{"formula": "ordered Sr0.75Ca0.25Se2", "sg": "P2", "xc": "PBEsol", "volume per atom [A^3/atom]": 27.2}
{"formula": "GeO3Zn", "sg": "Amm2", "case": "uniaxially strained by +0.8% along [010]", "xc": "PBEsol", "volume per atom [A^3/atom]": 14.3}